Task: estimate the r²SCAN result for a dilute F dopant in Ti2SiN (space group No. 194).
Answer: enthalpy of solution of F substituting for N -1.39 eV, heat of solution of fluorine on the nitrogen sublattice at the solubility limit 3.07 eV and relaxation volume of F on the N site 3.3 Å³